Computed values

* cubic Hf<sub>6</sub>Pd<sub>7</sub>Ga<sub>16</sub> (Fm-3m): r²SCAN N(E<sub>F</sub>) with SOC 0.16 per eV per atom